Crystal & Space group & Case & Method & Remark & Result \\
\hline
monoclinic AgYSrSe$_3$ & C2/m & - & r2SCAN & - & mean Y–neighbor distance (6 nearest neighbors) 2.881 Å \\
BaNi2Si & R-3m & - & HSE06 & - & elastic stiffness coefficient c$_{13}$ 33.31 GPa; elastic stiffness coefficient c$_{33}$ 124.2 GPa; elastic stiffness coefficient c$_{44}$ 11.09 GPa; Poisson's ratio (Voigt–Reuss–Hill average) 0.338; speed of sound (longitudinal, polycrystalline) 4.369 km s⁻¹; aggregate shear-wave velocity V$_S$ 2.159 km s⁻¹ \\
tetragonal AuCuSr$_4$ & P4/mmm & - & r2SCAN & - & DOS within ~0.2 eV of E$_F$ 1.095 states/eV per atom; direction-averaged ω$_p$ 3.291 eV; Drude ħω_p (ab-plane component) 3.224 eV; Drude plasma frequency for light polarized along c 3.421 eV; directionally averaged resistivity–mean free path product 18.31 10⁻¹⁶ Ω m²; in-plane ρλ product 19.09 10⁻¹⁶ Ω m² \\
rhombohedral CdK$_4$As$_2$ & R$\bar{3}$m & - & HSE06 & - & computed energy band gap 1.25 eV \\
paramontroseite VO$_2$ & - & +2.4% biaxial strain in the (010) plane, other dimensions held & r2SCAN & - & lowest zone-center optical phonon frequency (negative if imaginary) 57.82 1/cm \\
Nb3TiMo4 & P4/mmm & - & MACE-MPA-0 (machine-learned potential) & - & B$_0$ 221 GPa \\
trigonal VTe$_2$ & P$\bar{3}$m1 & - & rVV10 & without LO-TO splitting & ω$_{max}$(Γ) 248 1/cm \\
rhombohedral Sc$_4$Ca$_3$O$_9$ & R3 & - & MACE-MPA-0 (machine-learned potential) & - & formation enthalpy -3.42 eV/atom \\
rhombohedral Lu$_4$SrBa$_2$O$_9$ & R3 & - & PBEsol+D3(BJ) & - & formation enthalpy -3.50 eV/atom \\
Rb2ZnI3Cl & Immm & - & EV93 & - & average electron effective mass 0.49 m0 \\
KMgCuS2 & P2/c & at 4.5 GPa & HISS & - & computed energy band gap 3.69 eV \\
tetragonal AlGaInBN$_4$ & I$\bar{4}$ & - & SCAN & - & mean atomic volume 10.4 Å^3/atom \\